First-principles data

| compound | symmetry | system | theory | remark | result |
|---|---|---|---|---|---|
| YPt7 | Fm-3m | - | HSE | doubtful | electronic density of states near the Fermi level (within about 0.2 eV) 0.714 states/eV per atom |
| C5H3I2N | Fmm2 | -0.75% uniaxial strain along [100] | rVV10 | - | harmonic mean of the directional hole effective masses 0.944 mₑ; elastic strain energy 0.050 meV per atom; σ_uniaxial (tensile > 0) -0.136 GPa |